Simulation summary

NH on NH-precovered Mo(321) (precoverage 14.4 nm⁻²), 1.11 nm² cell | rev-vdW-DF2 (remark: the search may have missed a lower arrangement of the layer) | net adsorbate charge (Bader partitioning of the electron density) -0.81 e | work function change upon adsorption, ΔΦ -0.12 eV | ω_max of the adsorbate (harmonic) 3353 cm⁻¹
CH2CHCHC on the (100) surface of rhodium | rev-vdW-DF2 | net adsorbate charge (Bader partitioning of the electron density) -0.52 e | adsorption-induced work function change at a coverage of one adsorbate per 1.16 nm² -0.56 eV | ω_max of the adsorbate (harmonic) 3059 cm⁻¹
N2H4 on PF3-precovered Ir(111) (2.9 PF3/nm²), 1.03 nm² cell | rev-vdW-DF2 | net adsorbate charge (Bader partitioning of the electron density) 0.35 e | work function change upon adsorption, ΔΦ -0.98 eV | ω_max of the adsorbate (harmonic) 3376 cm⁻¹
chd adsorbed on Ru(0001) precovered with 2.5 acac per nm², 1.59 nm² cell, acac: acetylacetonate, chd: 1,3-cyclohexadiene | rev-vdW-DF2 | net adsorbate charge (Bader partitioning of the electron density) -0.31 e | work function change upon adsorption, ΔΦ -0.28 eV | ω_max of the adsorbate (harmonic) 3126 cm⁻¹